Simulation summary

PBEsol ΔSCF on r2SCAN+rVV10 geometries run on bare Si0.5Ge0.5(100) slab with surface dimers buckled in a p(2 × 2) pattern, S atom (bonded to 2 H, and to Si of the surface) of intact adsorbed H2S, adsorbed at a surface density of 0.82 × 10¹⁴ per cm² (remark: not checked against measurements; one random arrangement of the alloy; at best metastable, as a reacted form is lower) finished: S 2p3/2 CLS relative to S coordinated to 2 H in an isolated H2S molecule = -1.06 eV
PBEsol ΔSCF on r2SCAN+rVV10 geometries run on Ru(0001) slab with an ordered (2×2) overlayer of O adatoms in threefold hcp positions (¼ monolayer), S atom (bonded to 2 O, and to 2 Ru of the surface) of intact adsorbed SO2, adsorbed at a surface density of 0.99 × 10¹⁴ per cm² (remark: not checked against measurements) finished: XPS chemical shift of S 2p3/2 vs. S bonded to 2 O in SO2(g) (adsorbate-free surface work function added) = -4.37 eV
r2SCAN ΔSCF on r2SCAN+rVV10 geometries run on pristine wurtzite ZnO(10-10), S atom (in SH; bonded to H, and to 2 Zn of the surface) of reacted H2S (split into SH (on Zn) and H (on O)), adsorbed at a surface density of 0.75 × 10¹⁴ per cm² (remark: not checked against measurements; other products may be lower) finished: S 2p3/2 CLS relative to S coordinated to 2 H in an isolated H2S molecule = -2.55 eV, initial-state S 2p3/2 chemical shift referenced to S bonded to 2 H atoms in the free H2S molecule = -0.02 eV, final-state term of ΔBE(S 2p3/2) vs. gas-phase H2S (reference S bonded to 2 H) = -2.53 eV
all-electron r2SCAN ΔSCF on r2SCAN+rVV10 geometries run on gaseous thionyl chloride (SOCl2), S atom (bonded to O and 2 Cl), isolated, in vacuum finished: S 2p3/2 CLS relative to S coordinated to 2 H in an isolated H2S molecule = 4.00 eV
PBEsol ΔSCF on r2SCAN+rVV10 geometries run on adsorbate-free Si(111) (2×2) surface with adatoms and rest atoms, S atom (in SH; bonded to H, and to Si of the surface) of reacted H2S (split into SH (on Si) and H (on Si)), adsorbed at a surface density of 0.65 × 10¹⁴ per cm² (remark: not checked against measurements; the real surface's full reconstruction is left out; other products may be lower) finished: S 2p3/2 CLS relative to S coordinated to 2 H in an isolated H2S molecule = -2.98 eV
PBEsol ΔSCF on r2SCAN+rVV10 geometries run on a-Si2N2O with 1.7 NH2/nm², 3.4 OH/nm² and 3.4 NH/nm², S atom (in CH3O3S, which has no bond to the surface; bonded to 3 O and C; accepting an H bond from N) of reacted MeSO3H (split into CH3O3S (with no bond to the surface) and H (on N)), adsorbed at a surface density of 0.85 × 10¹⁴ per cm² (remark: not checked against measurements; one small patch, and a learned potential made the glass; the surface is metastable, as it has a lower form; other products may be lower) finished: S 2p3/2 CLS (ref.: S bonded to 3 O and C in MeSO3H gas) = -2.37 eV
PBEsol ΔSCF on r2SCAN+rVV10 geometries run on a-HfO2 (6.7 F/nm²), S atom (bonded to H and C, and to Hf of the surface) of intact adsorbed EtSH, adsorbed at a surface density of 0.84 × 10¹⁴ per cm² (remark: not checked against measurements; one small patch, and a learned potential made the glass; the surface is metastable, as it has a lower form) finished: S 2p3/2 binding energy shift vs. S bound to H and C in gaseous EtSH = 0.37 eV
RPBE ΔSCF on r2SCAN+rVV10 geometries run on bare Co(0001), S atom (bonded to 3 Co of the surface) of reacted COS (split into CO (on Co) and S (on Co)), coverage 1.19 per nm² (remark: not checked against measurements; other products may be lower) finished: ΔBE(S 2p3/2) vs. S bonded to C in COS(g) (adsorbate-free surface work function Φ added) = -4.77 eV
PBEsol ΔSCF on r2SCAN+rVV10 geometries run on bare NiSi(010), in the setting Pnma, whose b is the shortest axis, S atom (bonded to 2 O, and to Ni of the surface) of intact adsorbed SO2, coverage 0.89 per nm² (remark: not checked against measurements; the thin slab distorts; the surface is metastable, as it has a lower form) finished: XPS chemical shift of S 2p3/2 vs. S bonded to 2 O in SO2(g) (adsorbate-free surface work function added) = -5.09 eV